DFT results

MnCl$_{4}$ (manganese tetrachloride) in P2/c, monoclinic by PBEsol+DMFT at 600 K, paramagnetic -> maximum root-mean-square z component of the instantaneous local moment in DMFT 3.35 μ_B, maximum single-axis long-lived local moment of the paramagnetic phase from DMFT 3.1 μ_B, PM-phase electronic gap within DMFT 1.3 eV
ordered Mg$_{2.5}$Cd$_{0.5}$Bi$_{2}$ in R3m, rhombohedral by r2SCAN -> density 6.11 g/cc, DOS(E$_{F}$) 0.087 per eV per atom
Ni$_{3}$SnSi$_{2}$ in Cmc2$_{1}$, orthorhombic by time-dependent LDA -> main peak position of the TDDFT energy-loss function 19.2 eV
TlAgTe in Pnma, orthorhombic by PBE -> density 8.38 g/cc, formation energy with respect to competing phases -13 meV atom⁻¹, atomisation energy per atom 2.53 eV/atom
VNiSn half-Heusler alloy by r2SCAN -> cell volume per atom 16.9 Å^3/atom
BaHg$_{2}$Sn$_{2}$ in I4/mmm, tetragonal by the RPA on formation and cohesion (on PBEsol's orbitals) -> RPA cohesive energy 2.19 eV/atom
TlBa2TaO6 in I4/m by r2SCAN -> E$_{f}$ -2.68 eV/atom
Ni$_{4}$MnCl$_{10}$ in C2/m, monoclinic by r²SCAN+U -> cell volume per atom 21.8 Å^3/atom
stibnite (antimony(III) sulfide) by PBE -> density 4.24 g/cc, formation energy with respect to competing phases -60 meV atom⁻¹, atomisation energy per atom 3.18 eV/atom [experiment: density = 4.5 g/cm³ (stibnite, specific gravity), cohesive energy = 3.12 eV per atom (heats of formation)]
La3(CN2)4Br in P21/m by r²SCAN+rVV10 -> E$_{f}$ -1.08 eV/atom
NaLi$_{2}$AgS$_{2}$ in Ibam, orthorhombic by PBE -> E$_{f}$ -0.99 eV/atom
VMoF$_{6}$ in R-3, rhombohedral by r2SCAN -> density 4.13 g/cc, atomisation energy per atom 4.89 eV/atom
NiMnCr$_{2}$O$_{6}$ in R3, rhombohedral by r2SCAN -> density 5.49 g/cc, atomisation energy per atom 5.26 eV/atom
KAgO$_{2}$ in Imma, orthorhombic by r²SCAN+rVV10 -> E$_{f}$ -0.78 eV/atom
Mg$_{4}$(CN$_{2}$)$_{3}$(N$_{3}$)$_{2}$ in R-3m, rhombohedral by r2SCAN -> density 2.24 g/cc, formation energy with respect to competing phases 122 meV atom⁻¹, atomisation energy per atom 5.03 eV/atom
Ti2In in P-3m1 by r2SCAN -> E$_{f}$ -0.22 eV/atom